Crystal	Symmetry	System	Method	Remark	Result	measured
C54-TiSi2(001) surface	-	8.6 Å film	LDA	-	density of states within about 0.2 eV of the Fermi level 0.726 states/eV per atom	-
zinc-blende AlP	-	Ge at the Al position, 1 in 16	PBEsol	-	substitution energy 1.88 eV	-
rhombohedral B5N3As2	R3m, No. 160	-	PBEsol	-	lattice constant a 2.908 Å; lattice constant c 36.02 Å	-
orthorhombic InGa2N3	Cmc2_1, No. 36	-	HSE06@PBE	-	computed smallest direct gap 2.159 eV	-
half-Heusler ScNiSb(110) surface	-	6.4 Å film	SevenNet-0+D3(BJ) (machine-learned potential)	-	surface energy 1.55 J/m²	-
tetragonal LaCo2B2	I4/mmm, No. 139	neutral antisite La on the Co sublattice, 25-atom cell	PBEsol	-	density of states within about 0.4 eV of the Fermi level 0.584 states/eV per atom	-
orthorhombic TiTaSi4(110) surface	F222, No. 22	6.2 Å film	PBEsol	-	surface energy 2.74 J/m²	-
rhombohedral ordered InP0.5As0.5(11-20) surface	R3m, No. 160	4.3 Å film	LDA	-	ionization potential 5.38 eV	-
trigonal In3NPSb(11-20) surface	P3m1, No. 156	6.1 Å film	WC	-	ionization potential 4.58 eV	-
monoclinic In3Ga3P2Sb4	P2, No. 3	neutral P vacancy (site 2 of 2), 24-atom cell	PBE	-	mean outward shift of the defect site's first shell of neighbours 0.151 Å; largest shift of a host atom 0.760 Å	-
SnGeSeTe	R3m	(11-20) surface, 4.2 Å film	PBEsol	-	electron affinity 3.93 eV	-
monoclinic Zr2GeSi3N8	Pm, No. 6	-	PBEsol	-	highest zone-centre vibration of the computed cell 995.9 cm⁻¹	-
orthorhombic ordered Ge0.5Si0.5O2(100) surface	Pmn2_1, No. 31	7.0 Å film	PBE	-	electron affinity 5.83 eV	-
hcp Ru	P63/mmc	(10-10) surface, 7.0 Å film	PW91	doubtful: it includes the strain energy of another functional's geometry	surface energy 3.04 J/m²	-
monoclinic Nb2CO2Se	P2_1, No. 4	neutral Nb vacancy (next to 2 C and 2 O), 24-atom cell, from the pure elements	PBEsol	-	defect formation energy 3.69 eV	-
Au(111) surface	-	18.8 Å film	EAM (force field)	-	surface energy 0.79 J/m²	Au (Fm-3m): mean surface energy 1.35 J/m²
Sb2Se2Te	-	neutral Sb vacancy (next to 3 Se and 3 Te) in a sheet, 35-atom cell, from the pure elements	LDA	-	defect formation energy 2.00 eV	-
In2Si2O7	C2/m	-	HSE06@PBE	-	computed band gap 4.44 eV	-
trigonal Zn3SeTe2(11-20) surface	P3m1, No. 156	6.4 Å film	PBEsol+D3	-	ionization potential 5.37 eV	-
rhombohedral Mg3Ni3As4	R3m, No. 160	Li at the Mg position, 1 in 9	PET-OMAD-S (machine-learned potential)	-	substitution energy -0.19 eV	-
Föppl-structure LiO	-	S at the O position, 1 in 16	PBE+D3(BJ)	-	substitution energy 1.66 eV	-
tetragonal SrCaHfRuO6	I-4, No. 82	-	PBEsol	doubtful: the cell and its end members may not have kept one structure	energy of mixing from Sr2HfRuO6 and Ca2HfRuO6 in the I4/m structure 4.479 meV/atom	-
rhombohedral ordered Ga0.6Al0.4As(11-20) surface	R3m, No. 160	8.1 Å film	PET-OMAD-S (machine-learned potential)	-	surface energy 0.69 J/m²	-
In3PAs2	I-4m2	neutral As vacancy, under -1.5% of biaxial strain in the (001) plane, 30-atom cell, from the pure elements	SevenNet-0+D3(BJ) (machine-learned potential)	-	defect formation energy 1.27 eV	-